{"formula": "ScTaS₄", "sg": "P2/m", "xc": "vdW-DF-cx", "theoretical E_gap (HOMO-LUMO) [eV]": 0.039}
{"formula": "Zr2O", "sg": "P42/mnm", "case": "(001) surface, 6.5 Å film", "xc": "SevenNet-0 (machine-learned potential)", "surface energy σ [J m-2]": 1.36}
{"formula": "Ti₈ZnSb₂", "sg": "C2/m", "case": "(001) surface, thickness t = 12.7 Å", "xc": "r²SCAN+rVV10", "surface energy σ [J m-2]": 1.72}
{"formula": "Sc2MoAl3", "sg": "R-3m", "case": "Hf substituting for Sc, 1 in 16", "xc": "GAM", "DOS within ~0.4 eV of E_F [states/eV per atom]": 0.725}
{"formula": "dizirconium silicide (Zr₂Si)", "sg": "I4/mcm", "case": "Nb-for-Zr substitution, substitution level 1/16", "xc": "HSE06", "DOS within ~0.4 eV of E_F [states/eV per atom]": 0.363}
{"formula": "V₅Ru₂Fe", "sg": "I4/mmm", "case": "(100) surface, thickness t = 8.3 Å", "xc": "HSE06", "theoretical band gap E_g [eV]": 0.00}
{"formula": "V₄Fe₅Ga", "sg": "P4/mmm", "case": "(110) surface, thickness t = 4.0 Å", "xc": "LDA", "remark": "doubtful: it includes the strain energy of another functional's geometry", "surface energy σ [J m-2]": 2.76}
{"formula": "cubic barium zirconate", "case": "W-for-Zr substitution, substitution level 1/8", "xc": "r²SCAN+rVV10", "total magnetic moment per cell [Bohr magnetons]": 2, "maximum local spin moment [Bohr magnetons]": 0.932}
{"formula": "Mo3Co2NiSi3", "sg": "P3m1", "case": "(11-20) surface, 7.6 Å film", "xc": "r²SCAN", "surface energy σ [J m-2]": 2.15}
{"formula": "Pd₄Zn₂GaSn", "sg": "P4/mmm", "case": "neutral Pd on the Zn site (14-fold site), relative to the pure elements, supercell of 32 atoms", "xc": "PET-OMat-S (machine-learned potential)", "formation enthalpy [eV]": -0.30}
{"formula": "Nb₃AlC₂N₂", "sg": "P3m1", "xc": "LAK", "DOS within ~0.4 eV of E_F [states/eV per atom]": 0.444}
{"formula": "ZrTi₂V₃C₆", "sg": "C2/m", "case": "Mo-for-Ti substitution, substitution level 1/4", "xc": "SevenNet-l3i5 (machine-learned potential)", "substitution energy E_sub [eV]": 1.80}
{"formula": "V₄MoCr₃", "sg": "Pmmm", "case": "Mn-for-Cr substitution (14-fold site), substitution level 1/12", "xc": "r²SCAN", "a-axis length [Å]": 2.944, "b [Å]": 4.172, "lattice constant c [Å]": 8.259, "⟨d_NN⟩ (dopant site, 14-fold coordination) [Å]": 2.707, "change in average atomic volume [%]": -0.283}
{"formula": "Ti3MoRh", "sg": "Cmcm", "case": "(001) surface, 8.8 Å film", "xc": "r²SCAN+SOC", "remark": "doubtful: it includes the strain energy of another functional's geometry", "surface energy σ [J m-2]": 2.24}
{"formula": "Zr₂TiSe₆", "sg": "P-31m", "xc": "vdW-DF3-opt2", "V/N [A^3/atom]": 23.8}
{"formula": "ordered Ge₁.₅Si₃.₅C", "sg": "Cm", "xc": "r²SCAN", "a-axis length [Å]": 12.09, "b [Å]": 3.617, "lattice constant c [Å]": 10.33}